Simulation summary

Crystal & Space group & System & Theory & Remark & Result \\
\hline
RbK5F6 & C2/m & - & r²SCAN & doubtful & hole conductivity effective mass (directional harmonic mean) 3.041 m0 \\
Cd3Se2S & Cc & - & r²SCAN & - & hole conductivity effective mass (directional harmonic mean) 0.271 m0; maximum phonon frequency at Γ (simulation cell) 271.8 cm^-1; CdSe–CdS mixing energy (F-43m endmembers as reference) 2.773 meV atom⁻¹ \\
ordered In0.75Ga0.25Se & Pm & sheet, 2-layer slab & PBE+D3(BJ) & - & hole conductivity effective mass (directional harmonic mean) 2.106 m0 \\
ordered CdS0.25Te0.75 & Pmm2 & - & LDA & doubtful & hole conductivity effective mass (directional harmonic mean) 0.126 m0 \\
Sc2Zn2AlInO8 & Cm & - & mBJ & doubtful & hole conductivity effective mass (directional harmonic mean) 1.803 m0 \\
ScNbN2Br2 & Pmm2 & - & LDA & doubtful & hole conductivity effective mass (directional harmonic mean) 0.408 m0 \\
ordered Si0.75Ge0.25O2 & P2 & - & r²SCAN & - & hole conductivity effective mass (directional harmonic mean) 1.060 m0; GeO2–SiO2 mixing energy (Pbcn endmembers as reference) 13.84 meV atom⁻¹ \\
Sn3SSe5 & R3 & sheet, 2 layers & PBE+D3(BJ) & - & hole conductivity effective mass (directional harmonic mean) 0.367 m0 \\